Relaxed structures from a DFT study of a vacancy of In beside an adatom of H in free-standing monolayer InSe

They can include metastable forms and reference structures, such as a clean host or a free molecule. Learned potentials proposed many of the starting structures, and made any amorphous part.

A slab (HIn71Se72, charge +2), relaxed in r2SCAN+rVV10:
144
Lattice="24.0428 0 0 -12.0214 20.8217 0 0 0 21" pbc="T T F"
H 8.951 19.219 6.941
Se 11.938 15.973 7.782
Se -10.377 19.538 7.846
Se -7.876 16.051 7.953
Se 7.895 16.103 7.984
Se 9.925 19.661 7.953
Se 9.968 12.614 8.115
Se 14.046 12.638 8.122
Se 5.923 19.672 8.103
Se 20.083 2.399 8.235
Se 12.009 9.198 8.219
Se 16.05 9.205 8.227
Se -5.956 12.641 8.196
Se 5.95 12.639 8.183
Se -3.974 16.17 8.214
Se -0.025 16.181 8.245
Se 3.946 16.164 8.167
Se 1.946 19.667 8.241
Se 11.988 2.311 8.303
Se 16.025 2.326 8.258
Se 9.986 5.751 8.309
Se 14.023 5.766 8.27
Se 18.06 5.779 8.306
Se -3.965 9.182 8.295
Se 3.965 9.156 8.326
Se 7.968 9.172 8.253
Se -1.983 12.674 8.25
Se 1.977 12.668 8.25
Se -2.076 19.677 8.313
Se 7.961 2.31 8.375
Se -1.941 5.685 8.388
Se 5.946 5.691 8.431
Se 0.004 9.169 8.36
Se -6.074 19.673 8.393
Se 3.909 2.305 8.501
Se 1.937 5.65 8.454
In 13.986 17.211 8.85
In -8.424 20.605 8.974
In 10 17.207 9.074
In 19.935 0.023 9.344
Se -0.037 1.79 9.293
In 11.997 13.8 9.307
In 7.981 13.83 9.364
In 16.046 13.815 9.374
In -6.04 17.238 9.42
In 5.984 17.332 9.356
In 12.018 6.918 9.546
In 16.027 6.924 9.55
In 5.989 10.365 9.531
In 9.994 10.351 9.477
In 14.028 10.359 9.467
In 18.048 10.353 9.517
In -3.992 13.842 9.489
In -0.002 13.863 9.527
In 3.989 13.858 9.472
In -2.008 17.333 9.54
In 1.988 17.339 9.498
In 3.97 20.814 9.488
In 7.997 0.015 9.643
In 10.016 3.467 9.612
In 14.019 3.466 9.553
In 18.027 3.462 9.55
In -3.977 6.897 9.607
In 7.999 6.91 9.599
In -2 10.389 9.578
In 1.996 10.391 9.589
In -0.027 20.815 9.562
In 6.006 3.409 9.731
In -0.021 6.911 9.715
In 3.952 6.894 9.675
In 21.927 3.469 9.788
In 2 3.461 9.889
In 0.042 0.622 11.633
In 14.076 17.047 11.642
Se -9.582 20.107 11.555
In 10.117 17.351 11.833
In 20.056 0.085 12.12
In 8.054 13.947 12.15
In 12.035 13.908 12.103
In 6.059 17.381 12.14
In -8.013 13.877 12.173
In -6.022 17.279 12.2
In 16.082 0.001 12.278
In 14.044 3.478 12.34
In 18.041 3.468 12.345
In 12.041 6.957 12.334
In 16.03 6.95 12.336
In 10.04 10.441 12.262
In 14.03 10.41 12.252
In 18.019 10.422 12.302
In 6.047 10.469 12.315
In -3.999 13.887 12.277
In 0.014 13.901 12.314
In 4.034 13.915 12.257
In -1.984 17.352 12.324
In 2.036 17.36 12.283
In 12.073 0.005 12.35
In 8.132 0.065 12.418
In 10.066 3.5 12.402
In -4.003 6.974 12.402
In 8.058 6.999 12.383
In -2.011 10.45 12.363
In 2.019 10.462 12.373
In 6.111 3.547 12.516
In -0.015 7.002 12.507
In 4.009 7.025 12.461
In 21.951 3.604 12.558
In 2.066 3.676 12.645
Se 10.395 19.827 12.823
In 4.178 0.225 13.165
Se 12.106 16.345 13.227
Se 8.184 16.334 13.315
Se 10.059 12.816 13.444
Se 14.006 12.781 13.444
Se -8.147 16.285 13.375
Se -6.047 12.777 13.527
Se 6.088 12.826 13.513
Se 4.101 16.244 13.5
Se 6.143 19.664 13.462
Se 0.03 2.306 13.619
Se 12.059 2.309 13.642
Se 16.044 2.29 13.594
Se 14.034 5.79 13.617
Se 18.028 5.779 13.624
Se -4.031 9.308 13.632
Se 8.053 9.332 13.607
Se 12.031 9.297 13.564
Se 16.014 9.283 13.582
Se -2.01 12.781 13.604
Se 2.044 12.797 13.596
Se -4.042 16.215 13.558
Se 0.031 16.217 13.586
Se 2.075 19.661 13.58
Se 20.002 2.231 13.657
Se 10.047 5.818 13.656
Se 6.048 5.871 13.714
Se 0.001 9.351 13.684
Se 4.054 9.361 13.662
Se -5.887 19.554 13.686
Se -1.947 19.647 13.652
Se 8.081 2.329 13.755
Se -2.029 5.886 13.822
Se 2.02 5.961 13.874
Se 4.081 2.571 14.059

A slab (HIn71Se72, charge +2), relaxed in r2SCAN+rVV10:
144
Lattice="24.0428 0 0 -12.0214 20.8217 0 0 0 21" pbc="T T F"
H -9.124 19.142 7.021
Se -7.946 16.126 8.106
Se -5.913 19.639 8.099
Se -9.999 19.652 8.089
Se 8.048 2.32 8.212
Se 6.018 5.818 8.25
Se -5.975 12.671 8.248
Se 14.033 12.698 8.219
Se -3.951 16.163 8.211
Se -1.937 19.662 8.247
Se 12.065 2.314 8.285
Se 3.995 2.378 8.27
Se 10.032 5.789 8.269
Se 14.054 5.769 8.304
Se -3.97 9.181 8.346
Se 0.003 9.208 8.349
Se 12.025 9.244 8.27
Se 16.05 9.22 8.286
Se 3.994 9.256 8.298
Se 8.007 9.263 8.275
Se -1.972 12.69 8.287
Se 2.021 12.717 8.32
Se 6.008 12.743 8.302
Se 9.994 12.709 8.259
Se 0.049 16.187 8.287
Se 11.955 16.18 8.272
Se 2.088 19.671 8.346
Se 16.091 2.302 8.395
Se -1.96 5.639 8.446
Se 18.073 5.737 8.395
Se 4.053 16.219 8.354
Se 20.121 2.265 8.487
Se 1.959 5.731 8.475
Se 8.045 16.268 8.473
Se 6.161 19.701 8.452
In -7.894 20.794 9.342
In -9.94 17.258 9.351
In -5.972 17.33 9.42
Se 0.021 1.762 9.537
In 6.089 3.506 9.497
In 10.046 3.47 9.531
In 8.039 6.951 9.546
In 10.023 10.391 9.549
In 14.039 10.39 9.534
In -7.986 13.844 9.479
In 12.03 13.808 9.507
In -3.987 13.863 9.523
In -1.976 17.344 9.522
Se 10.51 19.932 9.534
In -3.959 20.818 9.474
In 12.063 0.005 9.566
In 14.042 3.471 9.603
In 12.039 6.933 9.557
In 16.037 6.929 9.604
In 4.058 6.965 9.581
In -1.998 10.404 9.608
In 2.002 10.409 9.602
In 6.013 10.414 9.566
In 18.049 10.376 9.567
In 8.022 13.839 9.588
In 0.007 13.879 9.577
In 4.011 13.887 9.604
In 2.015 17.352 9.609
In 2.066 3.427 9.671
In 18.061 3.455 9.712
In -3.978 6.897 9.671
In -0.052 6.954 9.697
In 10.089 17.32 9.694
In 5.983 17.39 9.703
In 4.061 20.819 9.673
In 20.004 0.077 9.927
In 21.958 3.464 9.922
In 23.75 0.154 11.853
In -10.012 17.344 12.111
In -8.008 20.809 12.101
In -6.024 17.36 12.21
In 7.978 0.001 12.265
In 6.055 3.509 12.279
In 10.009 3.473 12.321
In 12.016 6.945 12.344
In 8.023 6.951 12.334
In 10.015 10.401 12.337
In 14.019 10.418 12.324
In 12.012 13.832 12.29
In -8.032 13.911 12.27
In -4.024 13.898 12.309
In -2.026 17.358 12.308
In 11.985 0.01 12.351
In 13.989 3.485 12.389
In 4.043 6.98 12.366
In 15.998 6.966 12.389
In -2.026 10.447 12.395
In 1.99 10.427 12.388
In 6.005 10.416 12.357
In 18.006 10.439 12.352
In 7.998 13.837 12.373
In -0.021 13.895 12.363
In 3.987 13.886 12.39
In 1.963 17.355 12.396
In 15.978 0.006 12.466
In 17.982 3.499 12.507
In -0.094 7.006 12.479
In 20.005 6.982 12.465
In 5.916 17.396 12.486
In 1.9 3.464 12.556
In 9.971 17.427 12.563
In 19.852 0.099 12.691
In 21.856 3.58 12.686
Se -10.26 19.804 13.04
Se 4.022 2.255 13.457
Se 12.083 16.208 13.487
Se -8.062 16.27 13.494
Se -6.101 19.672 13.491
Se -0.116 2.203 13.604
Se 7.988 2.297 13.572
Se 11.976 2.317 13.635
Se 1.996 5.828 13.62
Se 6.018 5.774 13.617
Se 10.006 5.78 13.609
Se 8.011 9.256 13.62
Se 12.02 9.267 13.611
Se 16.005 9.292 13.637
Se 10.03 12.724 13.621
Se -6.049 12.779 13.582
Se -2.041 12.769 13.638
Se 14.029 12.754 13.577
Se -4.065 16.229 13.551
Se -0.057 16.206 13.638
Se 7.97 16.176 13.645
Se -2.072 19.673 13.578
Se 10.051 19.808 13.613
Se 15.956 2.328 13.72
Se 13.996 5.801 13.656
Se 17.984 5.84 13.719
Se -4.042 9.32 13.675
Se -0.015 9.319 13.708
Se 4.005 9.268 13.656
Se 1.98 12.738 13.655
Se 5.997 12.718 13.659
Se 3.943 16.176 13.709
Se 1.928 19.664 13.677
Se -2.048 5.906 13.869
Se 5.881 19.642 13.871
Se 19.898 2.392 13.979

A slab (HIn71Se72), relaxed in r2SCAN+rVV10:
144
Lattice="24.0428 0 0 -12.0214 20.8217 0 0 0 21" pbc="T T F"
H -9.055 19.114 7.154
Se -7.963 16.128 8.128
Se -5.926 19.654 8.13
Se 3.988 2.4 8.186
Se -3.966 16.171 8.231
Se 11.937 16.167 8.185
Se -9.969 19.637 8.18
Se 8.025 2.329 8.268
Se 12.049 2.315 8.293
Se 1.971 5.737 8.337
Se 5.999 5.804 8.317
Se 10.02 5.791 8.293
Se 14.044 5.773 8.309
Se -3.977 9.2 8.33
Se 4.004 9.239 8.336
Se 12.017 9.249 8.293
Se 16.041 9.229 8.292
Se 8.011 9.256 8.303
Se -5.98 12.676 8.257
Se -1.973 12.695 8.292
Se 2.023 12.714 8.32
Se 6.022 12.735 8.336
Se 9.994 12.724 8.316
Se 14.018 12.708 8.267
Se 0.041 16.184 8.292
Se 8.038 16.246 8.334
Se -1.946 19.663 8.258
Se 2.067 19.666 8.33
Se 16.077 2.298 8.365
Se 20.101 2.277 8.362
Se -1.951 5.699 8.366
Se 18.071 5.75 8.364
Se 0.012 9.208 8.364
Se 4.053 16.208 8.364
Se 6.111 19.662 8.366
Se 0.059 1.89 9.202
Se 10.416 19.825 9.2
In 4.138 0.069 9.383
In 14.03 17.203 9.381
In -6.001 17.345 9.435
In 6 3.468 9.541
In -7.989 13.855 9.498
In -3.989 13.864 9.53
In 12.019 13.89 9.539
In -1.981 17.345 9.53
In -3.97 20.814 9.499
In 12.06 0.002 9.567
In 18.095 3.434 9.646
In 10.033 3.472 9.554
In 14.047 3.463 9.591
In -3.954 6.892 9.629
In 3.974 6.918 9.606
In 8.018 6.945 9.58
In 12.031 6.936 9.572
In 16.047 6.926 9.591
In -5.993 10.378 9.567
In -1.993 10.396 9.6
In 2.009 10.406 9.611
In 6.015 10.409 9.594
In 10.015 10.406 9.579
In 14.032 10.397 9.554
In 0.014 13.874 9.578
In 4.015 13.879 9.611
In 8.018 13.922 9.605
In 2.022 17.351 9.6
In 4.077 20.801 9.629
In 2.095 3.481 9.713
In 0.009 6.899 9.662
In 10.053 17.267 9.71
In 6.051 17.364 9.662
In 20.042 0.035 9.757
In 22.011 3.45 9.759
In 23.71 0.192 11.443
In 4.011 0.079 12.142
In 13.958 17.31 12.141
In -6.042 17.37 12.221
In 5.974 3.453 12.335
In 10.011 3.47 12.338
In 14.022 10.418 12.337
In -8.029 13.919 12.287
In -4.017 13.892 12.314
In 12.019 13.922 12.333
In -2.018 17.356 12.313
In -4.046 20.816 12.288
In 12.001 0.004 12.352
In 14.013 3.471 12.374
In 18.038 3.467 12.439
In 3.968 6.929 12.399
In 8.007 6.941 12.363
In 12.017 6.944 12.358
In -3.995 6.954 12.421
In 16.022 6.951 12.374
In -2.012 10.424 12.383
In 2.001 10.418 12.394
In 6.011 10.411 12.378
In 10.014 10.417 12.362
In 18.018 10.428 12.351
In -0.007 13.886 12.364
In 3.999 13.88 12.394
In 8.006 13.922 12.398
In 1.988 17.353 12.383
In 4.003 20.806 12.421
In 19.908 0.063 12.52
In 2.032 3.511 12.466
In 21.92 3.55 12.522
In -0.008 6.926 12.455
In 9.996 17.308 12.463
In 6.02 17.365 12.455
Se -10.328 19.845 12.81
Se -0.055 2.157 13.351
Se 10.127 19.792 13.35
Se -4.062 16.227 13.546
Se -8.068 16.276 13.5
Se -6.106 19.671 13.501
Se 7.998 2.295 13.579
Se 11.998 2.313 13.633
Se 6.002 5.762 13.621
Se 10.012 5.777 13.627
Se 14.015 5.79 13.643
Se 8.018 9.252 13.646
Se 12.025 9.264 13.626
Se 16.018 9.275 13.632
Se 10.033 12.743 13.62
Se 14.033 12.749 13.579
Se -6.038 12.767 13.586
Se -2.03 12.753 13.63
Se -0.038 16.204 13.63
Se 12.094 16.215 13.649
Se -2.053 19.667 13.587
Se 4.027 2.241 13.652
Se 15.998 2.315 13.668
Se 18.016 5.81 13.668
Se -4.03 9.292 13.655
Se -0.009 9.277 13.67
Se 4.009 9.255 13.658
Se 1.986 12.735 13.663
Se 6.012 12.723 13.657
Se 3.983 16.192 13.67
Se 1.961 19.666 13.655
Se 19.969 2.352 13.846
Se 1.998 5.807 13.768
Se -2.019 5.853 13.793
Se 7.993 16.189 13.768
Se 5.945 19.644 13.792

A slab (HIn71Se72), relaxed in r2SCAN+rVV10:
144
Lattice="24.0428 0 0 -12.0214 20.8217 0 0 0 21" pbc="T T F"
Se -7.915 16.099 7.14
Se -5.881 19.646 7.167
Se 4.007 2.418 7.275
Se 11.936 16.143 7.277
Se -3.936 16.166 7.313
Se -9.95 19.634 7.284
Se 8.045 2.33 7.367
Se 12.066 2.317 7.42
Se 1.997 5.779 7.442
Se 6.017 5.811 7.409
Se 10.036 5.788 7.408
Se 14.057 5.77 7.439
Se -3.97 9.205 7.443
Se 12.031 9.24 7.406
Se 16.055 9.222 7.408
Se 4.016 9.26 7.427
Se 8.021 9.253 7.412
Se -5.968 12.671 7.356
Se -1.96 12.698 7.393
Se 2.032 12.724 7.43
Se 6.022 12.733 7.434
Se 10.003 12.705 7.408
Se 14.032 12.697 7.362
Se 0.059 16.192 7.401
Se -1.928 19.671 7.368
Se 16.088 2.306 7.499
Se -1.951 5.705 7.507
Se 18.08 5.748 7.495
Se 0.019 9.221 7.466
Se 4.06 16.216 7.47
Se 8.037 16.221 7.472
Se 2.083 19.674 7.459
Se 20.112 2.287 7.558
Se 6.139 19.69 7.564
Se 0.073 2.163 7.892
Se 10.249 19.727 7.904
In 4.155 0.033 8.379
In 14.095 17.212 8.364
In -5.99 17.345 8.477
In 6.015 3.47 8.63
In -7.975 13.872 8.576
In -3.979 13.868 8.622
In 12.032 13.87 8.628
In -1.971 17.349 8.629
In -3.973 20.811 8.591
In 12.066 0.004 8.692
In 10.041 3.469 8.67
In 14.055 3.465 8.727
In 4.003 6.943 8.702
In 8.026 6.939 8.687
In 12.04 6.931 8.692
In 16.058 6.927 8.72
In -5.983 10.383 8.68
In -1.983 10.402 8.709
In 2.018 10.41 8.713
In 6.022 10.408 8.698
In 10.027 10.394 8.687
In 14.046 10.392 8.662
In 0.019 13.88 8.684
In 4.023 13.885 8.719
In 8.025 13.879 8.707
In 2.031 17.354 8.72
In 16.09 -0.001 8.775
In 18.087 3.45 8.798
In 2.146 3.531 8.834
In -3.948 6.907 8.757
In 0.023 6.916 8.776
In 10.07 17.261 8.784
In 6.048 17.355 8.784
In 20.105 0.045 8.924
In 22.03 3.477 8.956
In -11.601 20.666 9.058
In 3.943 0.101 11.139
In 13.944 17.342 11.115
In -6.062 17.385 11.266
In 5.956 3.446 11.422
In 14.034 10.415 11.446
In -4.022 13.908 11.405
In 12.03 13.895 11.419
In -8.038 13.96 11.367
In -2.029 17.364 11.411
In -4.096 20.817 11.381
In 11.984 0.006 11.477
In 10.003 3.464 11.454
In 14.017 3.473 11.511
In 3.978 6.933 11.491
In 8.007 6.928 11.47
In 12.022 6.938 11.478
In -3.984 6.961 11.545
In 16.033 6.952 11.503
In -6.023 10.446 11.463
In -2.009 10.436 11.492
In 2.006 10.422 11.497
In 6.01 10.401 11.482
In 10.024 10.402 11.47
In -0.011 13.895 11.47
In 4.003 13.884 11.504
In 8.006 13.86 11.495
In 1.986 17.356 11.504
Se -10.636 19.972 11.458
In 16.005 0.006 11.562
In 1.923 3.465 11.606
In 18.047 3.479 11.588
In 0 6.942 11.569
In 6.005 17.349 11.567
In 10.006 17.261 11.558
In 19.979 0.078 11.689
In -1.968 3.491 11.727
Se -0.01 2.158 12.648
Se -4.092 16.25 12.624
Se -8.109 16.337 12.555
Se -6.197 19.678 12.552
Se 3.996 2.214 12.7
Se 7.979 2.29 12.679
Se 6 5.75 12.722
Se 10.013 5.773 12.742
Se 8.022 9.245 12.749
Se 12.036 9.263 12.74
Se 10.049 12.732 12.73
Se -6.053 12.802 12.675
Se -2.038 12.772 12.733
Se 14.047 12.757 12.673
Se -0.05 16.214 12.737
Se 12.13 16.221 12.694
Se -2.092 19.674 12.685
Se 11.993 2.314 12.757
Se 16.003 2.325 12.821
Se 2.018 5.817 12.842
Se 14.021 5.795 12.771
Se 18.028 5.821 12.807
Se -4.03 9.313 12.767
Se -0.005 9.299 12.781
Se 4.013 9.257 12.763
Se 16.026 9.284 12.75
Se 1.986 12.743 12.765
Se 6.007 12.711 12.771
Se 7.998 16.145 12.84
Se 3.98 16.19 12.799
Se 1.95 19.666 12.785
Se -2.011 5.872 12.899
Se 5.962 19.649 12.88
Se 10.01 19.615 12.899
Se 19.999 2.362 12.973
H 9.054 19.037 13.86

A slab (HIn71Se72, charge +1, net moment 1 μB), relaxed in r2SCAN+rVV10:
144
Lattice="24.0428 0 0 -12.0214 20.8217 0 0 0 21" pbc="T T F"
H 9.078 19.124 7.098
Se 7.954 16.125 8.118
Se 5.922 19.648 8.12
Se 9.977 19.642 8.142
Se 16.012 2.324 8.25
Se 20.054 2.391 8.23
Se 10.018 12.703 8.247
Se 3.96 16.167 8.224
Se 12.096 16.169 8.231
Se 11.99 2.314 8.29
Se 9.997 5.771 8.308
Se 14.02 5.789 8.285
Se 18.037 5.808 8.292
Se -3.998 9.242 8.323
Se 3.974 9.191 8.337
Se 7.999 9.225 8.29
Se 12.024 9.245 8.285
Se 16.036 9.257 8.294
Se -6.014 12.735 8.321
Se -2.021 12.713 8.322
Se 1.973 12.691 8.291
Se 5.978 12.673 8.254
Se 14.049 12.714 8.289
Se -0.043 16.184 8.29
Se -2.073 19.667 8.337
Se 1.944 19.662 8.254
Se 3.94 2.275 8.418
Se 7.963 2.3 8.376
Se -1.964 5.731 8.399
Se 1.956 5.673 8.404
Se 5.973 5.746 8.377
Se -0.007 9.206 8.359
Se -4.05 16.21 8.356
Se -8.038 16.251 8.402
Se -6.129 19.679 8.401
In 19.906 0.028 9.372
Se -0.033 1.832 9.352
In 9.974 17.227 9.37
In 5.988 17.338 9.43
Se -10.45 19.875 9.353
In 14.006 3.471 9.548
In 18.005 3.485 9.53
In 10.009 10.393 9.547
In 7.987 13.849 9.491
In 12.021 13.845 9.528
In 3.989 13.862 9.528
In 1.979 17.344 9.528
In 3.966 20.814 9.493
In 11.984 0.003 9.568
In 10.002 3.466 9.596
In 3.968 6.896 9.649
In 8.004 6.928 9.597
In 12.011 6.933 9.567
In 16.018 6.946 9.569
In 20.032 6.936 9.602
In -6.012 10.408 9.585
In -2.005 10.405 9.61
In 1.996 10.398 9.605
In 5.995 10.376 9.568
In 14.025 10.397 9.568
In -4.011 13.881 9.609
In -0.009 13.875 9.579
In 16.024 13.873 9.6
In -2.017 17.35 9.604
In -4.064 20.81 9.647
In 5.972 3.447 9.675
In 21.959 3.458 9.702
In 0.016 6.923 9.681
In 13.975 17.289 9.694
In -6.013 17.374 9.679
In 4.026 0.056 9.828
In 2.061 3.457 9.83
In 0.306 0.183 11.625
In 20.027 0.043 12.131
In 10.047 17.325 12.128
In 6.033 17.364 12.218
In 14.034 3.471 12.334
In 18.033 3.478 12.319
In 10.023 10.417 12.333
In 4.02 13.893 12.313
In 8.03 13.915 12.281
In 12.029 13.873 12.315
In 2.021 17.356 12.313
In 4.044 20.818 12.283
In 12.051 0.007 12.352
In 10.044 3.478 12.38
In 12.028 6.943 12.354
In 16.03 6.944 12.355
In -4.003 6.951 12.39
In 4.017 6.968 12.441
In 8.034 6.958 12.381
In -6.007 10.412 12.372
In -1.996 10.421 12.394
In 2.018 10.433 12.39
In 6.031 10.432 12.353
In 14.029 10.408 12.354
In -8.002 13.875 12.388
In -3.994 13.882 12.393
In 0.014 13.889 12.365
In -1.976 17.352 12.389
In -3.978 20.817 12.44
In -1.978 3.492 12.512
In 6.036 3.485 12.469
In 0.043 6.962 12.469
In -9.987 17.37 12.51
In -5.966 17.379 12.466
In 4.165 0.084 12.593
In 2.153 3.565 12.595
Se 10.3 19.828 12.917
Se 0.084 2.18 13.463
Se 4.063 16.227 13.55
Se 8.065 16.273 13.501
Se 6.103 19.669 13.502
Se -10.093 19.809 13.459
Se 20.015 2.247 13.582
Se 12.054 2.314 13.636
Se 16.048 2.295 13.581
Se 10.037 5.794 13.65
Se 14.034 5.778 13.622
Se 18.033 5.768 13.628
Se 8.032 9.282 13.636
Se 12.021 9.264 13.622
Se 16.028 9.254 13.637
Se 14.012 12.732 13.627
Se 2.035 12.759 13.635
Se 6.043 12.772 13.586
Se 10.012 12.75 13.58
Se 0.046 16.204 13.634
Se 11.954 16.211 13.571
Se 2.061 19.668 13.586
Se 8.066 2.321 13.691
Se -1.998 5.817 13.714
Se 6.043 5.824 13.691
Se -4.007 9.261 13.661
Se 0.013 9.295 13.69
Se 4.036 9.305 13.665
Se -6.004 12.721 13.661
Se -1.983 12.736 13.66
Se -7.983 16.183 13.703
Se -3.964 16.184 13.689
Se -1.946 19.664 13.664
Se 2.033 5.877 13.825
Se -5.916 19.644 13.823
Se 4.108 2.372 13.902

A slab (HIn71Se72, charge +1, net moment 1 μB), relaxed in r2SCAN+rVV10:
144
Lattice="24.0428 0 0 -12.0214 20.8217 0 0 0 21" pbc="T T F"
H -9.075 19.115 7.102
Se -7.949 16.123 8.118
Se -9.973 19.637 8.144
Se -5.912 19.643 8.112
Se 8.04 2.321 8.242
Se 4 2.388 8.226
Se 14.03 12.703 8.248
Se -3.953 16.165 8.222
Se 11.95 16.17 8.225
Se 12.06 2.312 8.287
Se 6.015 5.809 8.283
Se 10.03 5.788 8.281
Se 14.052 5.77 8.304
Se -3.969 9.191 8.333
Se 4.006 9.245 8.316
Se 12.025 9.245 8.282
Se 16.05 9.224 8.288
Se 8.015 9.257 8.29
Se -5.973 12.672 8.252
Se -1.967 12.691 8.288
Se 2.029 12.713 8.319
Se 6.023 12.738 8.32
Se 10 12.716 8.29
Se 0.05 16.182 8.288
Se -1.936 19.66 8.252
Se 2.08 19.665 8.334
Se 16.086 2.297 8.373
Se 20.107 2.272 8.412
Se -1.951 5.673 8.396
Se 1.973 5.734 8.398
Se 18.075 5.744 8.372
Se 0.014 9.208 8.351
Se 4.059 16.21 8.356
Se 8.048 16.255 8.392
Se 6.136 19.676 8.401
Se 0.04 1.834 9.346
Se 10.457 19.875 9.344
In 4.146 0.02 9.364
In 14.07 17.219 9.371
In -5.982 17.336 9.427
In 6.051 3.486 9.522
In 10.045 3.469 9.543
In 14.04 10.392 9.545
In -7.981 13.847 9.491
In 12.028 13.85 9.528
In -3.983 13.86 9.526
In -1.972 17.342 9.525
In -3.959 20.812 9.488
In 12.066 0.001 9.565
In 14.048 3.465 9.593
In -3.963 6.895 9.643
In 4.024 6.94 9.594
In 8.033 6.946 9.564
In 12.039 6.933 9.564
In 16.045 6.926 9.593
In -5.989 10.375 9.565
In -1.99 10.398 9.6
In 2.012 10.405 9.604
In 6.02 10.41 9.58
In 10.025 10.398 9.566
In 0.017 13.874 9.576
In 4.019 13.881 9.606
In 8.027 13.882 9.599
In 2.025 17.348 9.602
In 4.072 20.807 9.645
In 18.077 3.445 9.671
In 2.088 3.455 9.684
In -0.015 6.926 9.673
In 10.075 17.285 9.703
In 6.026 17.371 9.678
In 20.024 0.055 9.826
In 21.985 3.457 9.821
In 23.731 0.164 11.616
In 4.023 0.032 12.121
In 13.997 17.315 12.13
In -6.027 17.361 12.216
In 11.999 0.004 12.349
In 6.021 3.479 12.309
In 10.016 3.469 12.329
In 8.021 6.943 12.349
In 14.026 10.415 12.331
In 18.018 10.43 12.35
In -8.024 13.912 12.281
In -4.014 13.891 12.31
In 12.02 13.877 12.317
In -2.014 17.354 12.31
In -4.039 20.815 12.278
In 14.006 3.476 12.377
In 12.022 6.942 12.35
In -4.012 6.965 12.436
In 4.013 6.951 12.382
In 16.015 6.956 12.377
In -2.012 10.432 12.385
In 2.002 10.419 12.389
In 6.014 10.411 12.368
In 10.02 10.408 12.351
In -0.007 13.887 12.362
In 4 13.88 12.39
In 8.009 13.88 12.387
In 1.983 17.35 12.387
In 3.985 20.813 12.437
In 1.974 3.482 12.505
In 18.013 3.481 12.465
In -0.042 6.963 12.46
In 5.98 17.373 12.466
In 9.993 17.355 12.509
In 19.885 0.077 12.591
In 21.891 3.562 12.586
Se -10.295 19.824 12.906
Se -0.084 2.17 13.45
Se -4.056 16.224 13.547
Se -8.057 16.27 13.501
Se -6.098 19.667 13.499
Se 10.097 19.798 13.46
Se 4.032 2.244 13.56
Se 8 2.293 13.576
Se 11.994 2.312 13.632
Se 6.016 5.765 13.622
Se 10.015 5.775 13.617
Se 14.012 5.792 13.646
Se 8.021 9.251 13.634
Se 12.028 9.262 13.619
Se 16.018 9.279 13.633
Se 10.037 12.731 13.624
Se 14.037 12.747 13.579
Se -6.036 12.769 13.584
Se -2.028 12.757 13.632
Se -0.04 16.202 13.632
Se 12.096 16.206 13.585
Se -2.056 19.667 13.582
Se 15.983 2.318 13.688
Se 2.003 5.811 13.693
Se 18.006 5.821 13.687
Se -4.029 9.301 13.661
Se -0.006 9.293 13.685
Se 4.013 9.258 13.656
Se 1.989 12.733 13.657
Se 6.011 12.718 13.657
Se 3.972 16.182 13.686
Se 7.989 16.179 13.716
Se 1.951 19.662 13.662
Se -2.027 5.872 13.818
Se 5.922 19.641 13.821
Se 19.94 2.368 13.898
